Compound & Space group & Case & Theory & Calculated energy band gap [eV] \\
\hline
MoWB & P4/mbm & - & HSE12s+SOC & 0.00 \\
pyroxene-type BiGaO$_{3}$ & - & (001) slab, film 14.9 angstroms in thickness & HSE06 & 3.01 \\
Hf$_{3}$SnS$_{8}$ & P2/m & 2D slab, layer count 1 & HLE16 & 1.34 \\
BeHg$_{3}$Te$_{2}$S$_{2}$ & Cmm2 & - & HSE12s & 0.83 \\
Y6AsSe5 & C2/m & - & r2SCAN & 0.00 \\
Au2Cu & - & (001) film, about 11 Å thick, with Pd for the outermost Au & HSE06 & 0.00 \\
FeMnNi3 & Imm2 & - & PBEsol+DMFT & 0.00 \\
CoRhAs$_{2}$S$_{2}$ & P2$_{1}$ & - & HLE17 & 0.74 \\